DFT results

Al2AsIr2O6SbSr4 [P4mm]
functional: r2SCAN
magnetic moment per atom: 0.00 μB per atom